Calculated properties

| compound | functional | result |
|---|---|---|
| insertion reaction of SiHF with the H3Sn–NH2 σ bond | OrbMol (a learned potential, on PBE0 structures) | binding energy of the complex 119.61 kJ/mol; insertion barrier -93.01 kJ/mol; reaction energy -271.47 kJ/mol |
| B substituting for Si in plane 2 (site 1, 4 Si neighbors) at the a-Ti0.50Si0.50/Si interface, sample 1 | PET-MAD (a learned potential, unrelaxed) | segregation energy from the bulk -0.0626 eV |